{"formula": "reaction SiOBr2(g) + e⁻ → SiBr2⁺(g) + O(g) + 2e⁻", "xc": "CCSD(T)//ωB97X-D3(BJ)", "remark": "not checked against measurements", "thermochemical threshold energy at 0 K [eV]": 14.72}